r2SCAN+U gives trigonal RaFeAtO₆ (P312) a field gradient Vzz (O) of 13.3 ×10²¹ V/m², a field gradient's asymmetry (O) of 0.23, a quadrupole coupling size (O) of 8.26 MHz and a highest NQR line (O) of 2.45 MHz.
r2SCAN+U gives KLi3Cu4F12 (C2/m) a field gradient Vzz (K) of 0.95 ×10²¹ V/m², a field gradient's asymmetry (K) of 0.34, a quadrupole coupling size (K) of 1.39 MHz and a highest NQR line (K) of 0.706 MHz.
r2SCAN+rVV10 gives C3H9SBr (P21/m) a field gradient Vzz (S) of -18.1 ×10²¹ V/m², a field gradient's asymmetry (S) of 0.03, a quadrupole coupling size (S) of 30.5 MHz, a highest NQR line (S) of 15.2 MHz, a field gradient Vzz (Br) of -0.85 ×10²¹ V/m² and a field gradient's asymmetry (Br) of 0.92.
r²SCAN predicts that Y2NiRh3Ge4 (P-4m2) has a field gradient Vzz (Y) of -2.43 ×10²¹ V/m², a field gradient's asymmetry (Y) of 0.25, a field gradient Vzz (Ni) of -3.22 ×10²¹ V/m², a field gradient's asymmetry (Ni) of 0.00, a quadrupole coupling size (Ni) of 12.6 MHz and a highest NQR line (Ni) of 6.31 MHz.
r²SCAN gives Ca$_2$MnCu$_3$As$_4$ (P$\bar{4}$m2, No. 115) a field gradient Vzz (Ca) of 0.45 ×10²¹ V/m², a field gradient's asymmetry (Ca) of 0.30, a quadrupole coupling size (Ca) of 0.441 MHz, a highest NQR line (Ca) of 0.094 MHz, a field gradient Vzz (Mn) of -0.07 ×10²¹ V/m² and a field gradient's asymmetry (Mn) of 0.00.
r2SCAN+rVV10 predicts that CdSnAsP (Cc) has a field gradient Vzz (Cd) of 3.69 ×10²¹ V/m², a field gradient's asymmetry (Cd) of 0.50, a field gradient Vzz (Sn) of 0.29 ×10²¹ V/m², a field gradient's asymmetry (Sn) of 0.86, a field gradient Vzz (As) of -15.8 ×10²¹ V/m² and a field gradient's asymmetry (As) of 0.66.
r²SCAN gives Mg$_2$Ir$_2$In (P4/mbm, No. 127) a field gradient Vzz (Mg) of 2.25 ×10²¹ V/m², a field gradient's asymmetry (Mg) of 0.53, a quadrupole coupling size (Mg) of 10.8 MHz, a highest NQR line (Mg) of 3.09 MHz, a field gradient Vzz (In) of 31.1 ×10²¹ V/m² and a field gradient's asymmetry (In) of 0.00.
r2SCAN+U gives ZnCo$_4$O$_8$ (C2/m, No. 12) a field gradient Vzz (Zn) of 2.56 ×10²¹ V/m², a field gradient's asymmetry (Zn) of 0.64, a quadrupole coupling size (Zn) of 7.56 MHz and a highest NQR line (Zn) of 2.12 MHz.
r2SCAN+rVV10 predicts that Pb$_5$GeBr$_{12}$ (C2/m, No. 12) has a field gradient Vzz (Ge) of 0.78 ×10²¹ V/m², a field gradient's asymmetry (Ge) of 0.04, a quadrupole coupling size (Ge) of 3.72 MHz and a highest NQR line (Ge) of 0.620 MHz.
r2SCAN+rVV10 gives FrVP2S7 (C2) a field gradient Vzz (Fr) of 14.0 ×10²¹ V/m², a field gradient's asymmetry (Fr) of 0.55, a field gradient Vzz (V) of -7.38 ×10²¹ V/m², a field gradient's asymmetry (V) of 0.22, a quadrupole coupling size (V) of 9.28 MHz and a highest NQR line (V) of 1.98 MHz.
r2SCAN+U predicts that SrFe$_3$(PO$_4$)$_3$ (Imma, No. 74) has a field gradient Vzz (Sr) of 5.69 ×10²¹ V/m², a field gradient's asymmetry (Sr) of 0.37, a quadrupole coupling size (Sr) of 42.0 MHz and a highest NQR line (Sr) of 6.91 MHz.
r²SCAN gives CaMgCu$_2$Ge$_2$ (P$\bar{3}$m1, No. 164) a field gradient Vzz (Ge) of 10.9 ×10²¹ V/m², a field gradient's asymmetry (Ge) of 0.00, a quadrupole coupling size (Ge) of 51.9 MHz and a highest NQR line (Ge) of 8.65 MHz.
r2SCAN+rVV10 predicts that CmI3 (R-3) has a field gradient Vzz (I) of -14.2 ×10²¹ V/m², a field gradient's asymmetry (I) of 0.04, a quadrupole coupling size (I) of 237 MHz and a highest NQR line (I) of 71.1 MHz.
r²SCAN predicts that BaPd$_2$Sb$_2$ (P4/nmm, No. 129) has a field gradient Vzz (Ba) of 1.26 ×10²¹ V/m², a field gradient's asymmetry (Ba) of 0.00, a quadrupole coupling size (Ba) of 7.17 MHz and a highest NQR line (Ba) of 3.59 MHz.
r²SCAN predicts that LaZnAl (Pnma, No. 62) has a field gradient Vzz (La) of 11.7 ×10²¹ V/m², a field gradient's asymmetry (La) of 0.44, a quadrupole coupling size (La) of 58.4 MHz, a highest NQR line (La) of 12.3 MHz, a field gradient Vzz (Zn) of 2.15 ×10²¹ V/m² and a field gradient's asymmetry (Zn) of 0.49.
r²SCAN predicts that Sr$_2$Zn$_3$In (Fmmm, No. 69) has a field gradient Vzz (In) of 9.03 ×10²¹ V/m², a field gradient's asymmetry (In) of 0.13, a quadrupole coupling size (In) of 169 MHz and a highest NQR line (In) of 28.1 MHz.
r2SCAN+rVV10 predicts that CsAuCl$_4$ (C2/c, No. 15) has a field gradient Vzz (Cs) of 3.54 ×10²¹ V/m², a field gradient's asymmetry (Cs) of 0.19, a quadrupole coupling size (Cs) of 0.293 MHz and a highest NQR line (Cs) of 0.063 MHz.
r2SCAN+rVV10 predicts that RbIn$_3$Br$_6$ (P2$_1$/c, No. 14) has a field gradient Vzz (Rb) of -2.92 ×10²¹ V/m², a field gradient's asymmetry (Rb) of 0.97, a quadrupole coupling size (Rb) of 9.42 MHz and a highest NQR line (Rb) of 5.39 MHz.
r²SCAN predicts that V2Co3Ir3 (Pmmm) has a field gradient Vzz (V) of 1.04 ×10²¹ V/m², a field gradient's asymmetry (V) of 0.97, a quadrupole coupling size (V) of 1.31 MHz and a highest NQR line (V) of 0.252 MHz.
r2SCAN+rVV10 predicts that HgGeSe (C2/m, No. 12) has a field gradient Vzz (Ge) of -6.47 ×10²¹ V/m², a field gradient's asymmetry (Ge) of 0.63, a quadrupole coupling size (Ge) of 30.7 MHz, a highest NQR line (Ge) of 4.94 MHz, a field gradient Vzz (Se) of -3.50 ×10²¹ V/m² and a field gradient's asymmetry (Se) of 0.01.
r²SCAN predicts that Nb$_2$CrIr$_9$ (P4/mmm, No. 123) has a field gradient Vzz (Nb) of -0.59 ×10²¹ V/m², a field gradient's asymmetry (Nb) of 0.00, a quadrupole coupling size (Nb) of 4.55 MHz, a highest NQR line (Nb) of 0.759 MHz, a field gradient Vzz (Cr) of 0.95 ×10²¹ V/m² and a field gradient's asymmetry (Cr) of 0.00.
r²SCAN gives Ag$_3$Ga$_2$Al$_2$ (C2/m, No. 12) a field gradient Vzz (Ga) of 5.31 ×10²¹ V/m², a field gradient's asymmetry (Ga) of 0.85, a quadrupole coupling size (Ga) of 22.0 MHz, a highest NQR line (Ga) of 12.2 MHz, a field gradient Vzz (Al) of 1.88 ×10²¹ V/m² and a field gradient's asymmetry (Al) of 0.41.
r2SCAN+U gives MnSnGeO$_5$ (C2/c, No. 15) a field gradient Vzz (Mn) of 9.64 ×10²¹ V/m², a field gradient's asymmetry (Mn) of 0.63, a quadrupole coupling size (Mn) of 76.9 MHz, a highest NQR line (Mn) of 21.6 MHz, a field gradient Vzz (Sn) of -9.40 ×10²¹ V/m² and a field gradient's asymmetry (Sn) of 0.60.
r²SCAN predicts that Cr$_3$Mn$_2$Ga$_2$ (R$\bar{3}$m, No. 166) has a field gradient Vzz (Mn) of -1.32 ×10²¹ V/m², a field gradient's asymmetry (Mn) of 0.00, a quadrupole coupling size (Mn) of 10.5 MHz, a highest NQR line (Mn) of 3.16 MHz, a field gradient Vzz (Ga) of 3.09 ×10²¹ V/m² and a field gradient's asymmetry (Ga) of 0.00.